First-principles data

Hf2Ta2CN2 (Imm2) was studied in BEEF-vdW, where its near-Fermi-level density of states (DOS, window half-width ≈ 0.2 eV) equals 0.375 states/eV per atom.
Hf2Nb2Ga (I4/mmm) was studied in DFT-r2SCAN, where its near-Fermi-level density of states (DOS, window half-width ≈ 0.2 eV) equals 0.851 states/eV per atom, its orientationally averaged unscreened plasma frequency equals 5.111 eV, its basal-plane Drude plasma energy ħω_p equals 5.775 eV, its bare c-axis plasma frequency ω_p,c equals 3.416 eV, its mean ρ_0 × λ over crystal directions equals 9.034 10⁻¹⁶ Ω m² and its basal-plane ρλ equals 7.153 10⁻¹⁶ Ω m².
Within r²SCAN+rVV10, TiTaAl2 (Cmmm) is found to have a near-Fermi-level density of states (DOS, window half-width ≈ 0.2 eV) of 0.572 states/eV per atom and an average band velocity magnitude at E_F of 4.665 10⁵ m/s.
TiMoSi3C5 (P3m1, trigonal) (+1% (0001) biaxial strain) was studied in vdW-DF3-opt2, where its near-Fermi-level density of states (DOS, window half-width ≈ 0.2 eV) equals 0.332 states/eV per atom, its total energy per atom referenced to zero strain equals 3.036 meV per atom and its mean in-plane stress (negative in compression) equals 4.332 GPa.
YHfCu2 (P4/mmm, tetragonal) (keeping the YHfZn2 lattice) was studied in DFT-HSE06, where its near-Fermi-level density of states (DOS, window half-width ≈ 0.2 eV) equals 0.693 states/eV per atom and its average band velocity magnitude at E_F equals 3.880 10⁵ m/s.
Pd4Se (P-421c) (+3.6% uniaxial strain along [001], other dimensions held) was studied in OFR2, where its near-Fermi-level density of states (DOS, window half-width ≈ 0.2 eV) equals 0.499 states/eV per atom, its total energy per atom referenced to zero strain equals 10.40 meV per atom and its axial stress under uniaxial loading (tensile positive) equals 5.894 GPa.
Ta4Cr (R-3m, rhombohedral) was studied in r²SCAN+rVV10, where its near-Fermi-level density of states (DOS, window half-width ≈ 0.2 eV) equals 1.055 states/eV per atom.
Within TPSS, Mg2Ge3 (Pnnm, orthorhombic) is found to have a near-Fermi-level density of states (DOS, window half-width ≈ 0.2 eV) of 0.344 states/eV per atom.
YScNi2Al4 (Amm2, orthorhombic) was studied in DFT (LDA), where its near-Fermi-level density of states (DOS, window half-width ≈ 0.2 eV) equals 0.487 states/eV per atom.
Ta2PtPd (Cmmm, orthorhombic) was studied in DFT-HSE06, where its near-Fermi-level density of states (DOS, window half-width ≈ 0.2 eV) equals 0.475 states/eV per atom, its average band velocity magnitude at E_F equals 6.726 10⁵ m/s, its Hill shear modulus equals 107.7 GPa, its Hill-averaged Young's modulus equals 282.0 GPa, its ν_VRH equals 0.310 and its longitudinal sound velocity v_l (polycrystalline) equals 4.764 km s⁻¹.
Within DFT-PBEsol, Sc4SSe5 (C2/m) is found to have a near-Fermi-level density of states (DOS, window half-width ≈ 0.2 eV) of 0.153 states/eV per atom.
TiTaSb (I4/mmm) was studied in HSE03, where its near-Fermi-level density of states (DOS, window half-width ≈ 0.2 eV) equals 0.462 states/eV per atom, its Hill shear modulus equals 42.89 GPa, its Hill-averaged Young's modulus equals 116.8 GPa, its C11 equals 160.1 GPa, its C12 equals 140.8 GPa and its C13 equals 97.15 GPa.